Simulation summary

Compound, Symmetry, System, Method, Remark, ¹⁷⁷Hf A-tensor eigenvalue of smallest magnitude [MHz], ¹⁷⁷Hf A-tensor eigenvalue of intermediate magnitude [MHz], Largest-magnitude principal value of the ¹⁷⁷Hf hyperfine tensor [MHz]
HfZrO4, Pc, "W at the Hf position paired with interstitial O, polar orthorhombic phase, Hf and Zr in alternate (001) planes, charge -1, spin 1/2, about C1 symmetry, nucleus: Hf with 7 O at 2.02 to 2.35 Å, 3.66 Å from the atom with the most spin", HSE06, hardly checked against measurements for such a metal; the isotropic part lacks core polarization, 7.95, 8.12, 9.56
monoclinic HfO2, P21/c, "Ca at the Hf position paired with F at the O position, charge 0, spin 1/2, on the O site with 3 Hf at a mean 2.08 Å, about C1 symmetry, nucleus: Hf with 7 O at 2.04 to 2.24 Å, 3.19 Å from the atom with the most spin", HSE06, this charge is never the stable one; the isotropic part lacks core polarization, -5.59, -5.62, -6.33